Simulation summary

TaHf3C3Sn (P3m1, no. 156), external pressure of 6 GPa by AM05 → theoretical band-gap energy 0.00 eV
MgSnS2 (P4mm, no. 99) by MS2 → theoretical band-gap energy 0.87 eV
CdPbS2 (R3m, no. 160), external pressure of 2 GPa by PBE → theoretical band-gap energy 1.08 eV
KY2AgO4 (C2/m), -2.4% biaxial strain in the (010) plane, other dimensions held by HSE06@PBE → theoretical band-gap energy 3.84 eV
La2SrP2Cl2 (Cc, no. 9), ε_biax = +1% in the (001) plane, all other strains zero by HSE06@PBE → theoretical band-gap energy 1.95 eV
AlBiO3 (R3m, no. 160) by PBE+D3(BJ) (remark: doubtful: the gap is so narrow that the bands may be crossed or inverted) → theoretical band-gap energy 0.03 eV
ZrHfN (Cmmm, no. 65), uniaxial strain ∥ [010]: -2% by r2SCAN → theoretical band-gap energy 0.00 eV
VTaLi2O6 (R3, no. 146), in the Li2TaNbO6 lattice by GW (G0W0@PBE) → theoretical band-gap energy 4.12 eV
CO2 (P42/mnm) by HSE06 → theoretical band-gap energy 1.88 eV
strontium dialuminate (C2/c, no. 15), uniaxial strain ∥ [100]: -3.6% by rSCAN → theoretical band-gap energy 4.48 eV; vs observed: SrAl4O7 (C2/c): optical gap 5.11 eV (powder, doped with 15% Dy3+, combustion synthesis, UV absorption)
Al2NP (P3m1), +2% biaxial strain in the (0001) plane, other dimensions held by LDA → theoretical band-gap energy 0.00 eV
PbHfO4 (P-4m2, no. 115) by GW (G0W0@PBE) → theoretical band-gap energy 0.60 eV